First-principles data

Formula	Case	Method	Remark	Result
the gas-phase dissociative ionization e⁻ + TiCp(OH)2 → Ti(OH)2 + Cp⁺ + 2 e⁻	-	r2SCAN-D4//ωB97X-D3(BJ)	not checked against measurements	thermochemical onset at 0 K 12.20 eV
cerium-doped HfO₂ in the polar Pca2_1 phase, Ce on 6.25% of cation sites	clamped to the polar phase's (111) plane at +3% biaxial strain, in its own lowest orientation, one quasi-random Hf30Ce2O64 cell	HSE06 on r2SCAN+rVV10 geometries	not checked against measurements	calculated electronic band gap (counting any defect levels) 3.9 eV